| Crystal | Symmetry | System | Method | Bulk modulus [GPa] |
|---|---|---|---|---|
| Zr3Rh | I-42m, no. 121 | nonmagnetic calculation | DFT (r2SCAN) | 121 |
| In3GaP4 | I-42m, no. 121 | - | DFT (r2SCAN) | 73 |